Computed values

Zr(NEtMe)4 adsorbed on bare TiN(111), ending in Ti, not dissociated, surface concentration 0.68E14 cm-2 by vdW-DF2 (remark: the same calculation in r2SCAN+rVV10 missed its lab check; at best metastable, as a reacted form is lower in r2SCAN+rVV10) -> adsorption energy (negative if bound) -2.08 eV
water attack on Si(OH)3-F with Si–F bond rupture in aqueous media, 6 additional explicit water molecules, pure water, associative mechanism by r²SCAN-D4/SMD//B3LYP-D4 (remark: this method missed its lab check; the change with temperature is unreliable) -> log10 of the Eyring rate per bond in s⁻¹ (80 °C, in pure water) 3.1, log10 of the Eyring rate per bond in s⁻¹ (160 °C, in pure water) 2.9
an intermediate of the gas-phase ligand exchange ZrHCl3 + BH3 → ZrH2Cl2 + BH2Cl, singlet, with both the old and the new bonds by PW6B95-D3(BJ)//ωB97X-D3(BJ) (remark: not checked against measurements) -> enthalpy at 298 K relative to the separated reactants -96.7 kJ/mol
fluorinated monoclinic HfO2(-111), with 18.3 F per nm², W atom (bonded to 6 F) of intact adsorbed WF6, coverage 0.76 per nm² by PBEsol ΔSCF on r²SCAN+rVV10 geometries (remark: not checked against measurements; the surface is metastable, as it has a lower form; a bond of the surface opens; less sure, as electrons probably drifted into a level that the hole pulls down; less sure for a transition metal in a compound) -> core-level W 4f7/2 binding-energy shift (relative to W bonded to 6 F in gaseous WF6) -0.22 eV
cubic yttria, Zn_Y, yttrium site having 6 oxygen neighbours, mean distance 2.28 Å, excess of spin-up over spin-down worth 1 μB at charge 0 and 0 μB at charge -1 by DFT-r2SCAN (remark: the same atoms are lower as another defect; such energies were too low in their lab check) -> vertical emission energy if radiative (electron capture at charge 0) 3.33 eV
the gas-phase dissociative ionization e⁻ + SiH(NMe2)2 → SiH(NMe2) + NMe2⁺ (rearranged) + 2 e⁻ by r²SCAN-D4//ωB97X-D3(BJ) (remark: not checked against measurements) -> thermochemical threshold energy at 0 K 8.23 eV
dehydrated amorphous SiO2 with strained, exposed Si sites and 1.4 free OH/nm², C atom (bonded to 3 H and C; one of 3 alike) of intact adsorbed (3-aminopropyl)triethoxysilane, adsorbed at an areal density of 0.69/nm² by r²SCAN ΔSCF on r²SCAN+rVV10 geometries (remark: not checked against measurements; one small patch, and a learned potential made the glass; the surface is metastable, as it has a lower form) -> core-level C 1s binding-energy shift (relative to C bonded to 3 H and C in gaseous APTES) 0.63 eV, initial-state part of the C 1s shift (relative to C bonded to 3 H and C in gaseous APTES) 1.22 eV, final-state (screening) part of the C 1s shift (relative to C bonded to 3 H and C in gaseous APTES) -0.59 eV
clean β-Si3N4(0001) surface, Sn atom (bonded to 4 N, and to N of the surface) of intact adsorbed Sn(NMe2)4, adsorbed at an areal density of 0.67/nm² by PBEsol ΔSCF on r²SCAN+rVV10 geometries (remark: not checked against measurements; the surface is metastable, as it has a lower form; less sure, as electrons probably drifted into a level that the hole pulls down) -> core-level Sn 3d5/2 binding-energy shift (relative to Sn bonded to 4 N in gaseous Sn(NMe2)4) 1.12 eV
aqueous reaction Al(OH)2(H2O)-OSi(OH)3 + HF (Al–O cleavage, Al silicate cluster model), microsolvated by 3 extra waters, 1 mol/L etchant, metal binds the entering ligand first by B3LYP-D4/C-PCM (remark: this method missed its lab check; the metal has fewer neighbors than in many solids, so may react far more easily than its film; the metal may hold too few waters; ωB97M-V's barriers on metals are below measured ones; forms with a further bridge, which can be much lower, were left out) -> Gibbs energy rise at 25 °C (between the two points that set ωB97M-V's barrier) 49.0 kJ/mol
glassy InGaZnO4, Ga atom (with a share of the trapped electrons; neighbours O at 1.83, 1.86 and 1.87 Å; nearest metal In at 2.75 Å; 1.43 Å from the defect) at an O vacancy with one H 4.0 Å away (charge -1; as H on metal; the missing O was bonded to 1 In, 1 Ga and 1 Zn; the metals nearest to the vacant site are Ga at 1.4 Å, In at 1.7 Å, Zn at 2.2 Å, Zn at 3.3 Å and In at 3.5 Å) by DFT-r2SCAN (remark: a learned potential made the glass; metals trap two of the electrons, and in HSE06 such forms are almost never as stable as charge +1) -> gain of s electrons in the atom's sphere (relative to the same atom without the defect) 0.06
Al(acac) adsorbed on Al/Cu-terminated η2-CuAl(001) (axes b < c < a), acac: acetylacetonate by rev-vdW-DF2 (remark: this method missed its lab check) -> formation energy (against Al(s), CH4(g), H2O(g) and H2(g)) 2.57 eV
a-C:H (36 at.% H, C96H54), reaction C=C + HCl → C(Cl)-CH of one molecule with one C=C bond, averaged over 3 representative bonds by r²SCAN+rVV10 (remark: this method missed its lab check on reaction energies; the glass is a bond-switching model) -> reaction energy (from the free gas and the empty glass, negative if favourable) 1.14 eV
CH2CH(CH2)O adsorbed on the Ir (100) facet by optB88-vdW//rev-vdW-DF2 (remark: the same calculation in rev-vdW-DF2 missed its lab check) -> formation energy (against CH4(g), H2O(g) and H2(g)) 1.76 eV
reaction Zr(CH3O)(MeCp)2(CH3)(g) + 2 SiH4(g) → ZrSi2(s) + 2 cyclo[C(CH2)CHCHCHCH](g) + 1/2 C2H2(g) + CO(g) + 15/2 H2(g) by RPBE//rev-vdW-DF2 (remark: this method missed its lab check, putting depositions too far uphill) -> electronic reaction energy 6.41 eV, reaction free energy with each gas at 1 bar (200 °C) 0.54 eV, reaction free energy with each gas at 1 bar (300 °C) -0.47 eV, reaction free energy with each gas at 1 bar (400 °C) -1.49 eV
TiN(001)–amorphous Al2O3–TiN(001) junction with O added at an areal density of 5.2 nm⁻², Al atom (bonded to 4 O at 1.73 to 1.98 Å; 2.1 Å from the defect's centre; 3.6 Å into the amorphous Al2O3 from the electrode's outer plane) at an O vacancy (2.1 Å into the amorphous Al2O3 from the electrode's outer plane) in a stack by r²SCAN ΔSCF (remark: atoms' shifts narrowly missed their lab check; one small model of the interface; the stack has a lower, rebuilt form; the shift's zero is unsure by a few tenths of an eV; the frozen core made Al's shifts 12% off in test molecules) -> core-level Al 2p binding-energy shift (relative to the mean line 3 to 5.5 Å from the metal in the amorphous Al2O3 without the defect) 0.89 eV
wet-chemical oxidation of SiGe by aqueous peracetic acid as modeled at the Si-H bond of the SiH(GeH3)2-H cluster, concerted oxidation with 3 additional explicit waters, etchant concentration 1 mol L⁻¹ by r²SCAN-D4/SMD//B3LYP-D4 (remark: this method missed its lab check) -> Gibbs energy of the transition state relative to the separated reactants (Si-O forms, H-O forms, Si-H breaks, O-O breaks and H transfer, 25 °C) 86.5 kJ/mol
SiH2I on Si-terminated NbSi2(10-12) with 13.7 preadsorbed Si atoms per nm², in-plane cell area 1.53 nm² by RPBE//rev-vdW-DF2 (remark: the same calculation in rev-vdW-DF2 missed its lab check on clean surfaces; the layer has a lower arrangement that the search missed) -> formation energy (against SiH4(g), HI(g) and H2(g)) -0.92 eV
one Ti atom on a free-standing octahedral (1T) ZrS2 monolayer missing one S atom from the upper face and a nearest S atom from the lower face, at its final position after adsorption by r²SCAN+rVV10 -> Bader charge of Ti 1.27 e, Hirshfeld moment of Ti 0.18 μB
(10-10) LaCl3, reaction La(PEt3)* + PEt3(g) → La(PEt3)2* at a top La atom (originally bonded to 8 Cl), surface area of 1.96 nm² per cell by ωB97M-V//r²SCAN+rVV10 (remark: not checked against measurements; a state may be metastable) -> reaction energy of the ligand's uptake -0.46 eV
wurtzite ZnS with Mg on 25% of the cation sites, stress-free, one quasi-random Zn36Mg12S48 cell by DFT-HSE06 (remark: not checked against measurements) -> lattice constant a 3.882 Å, lattice constant c 6.327 Å
interstitial Ni in amorphous Y2Si2O7, charge state q = 0, lowest-energy site per supercell, averaged over supercells by DD-PBE0 on r²SCAN geometries (remark: not checked against measurements; a learned potential made the glass; the glass settled further in some cells) -> solution energy (against a free Ni atom) -1.36 eV
HfZrO4 (space group Pc), C on O's site next to a vacancy of O, polar orthorhombic phase, Hf and Zr in alternate (001) planes, charge +2, at a 3-fold site of O, C1 symmetry by PBEsol at r²SCAN's lattice -> bond length C-O (at the defect) 1.537 Å
zinc-blende GaAs (space group F-43m), vacancy of Ga next to interstitial H, charge -2, C3v symmetry by HSE06 at r²SCAN's lattice -> bond length H-As (at the defect, 64-site cell, one k-point) 1.512 Å
reaction ZrCpCl3(g) + 2 [AlCl3]2(g) + 13/2 H2(g) → ZrAl3(s) + AlCl3(g) + CpH(g) + 12 HCl(g) by r²SCAN+rVV10//rev-vdW-DF2 (remark: this method missed its lab check, putting depositions too far uphill) -> electronic reaction energy 16.11 eV, reaction free energy with each gas at 1 bar (200 °C) 12.86 eV, reaction free energy with each gas at 1 bar (300 °C) 12.19 eV, reaction free energy with each gas at 1 bar (400 °C) 11.54 eV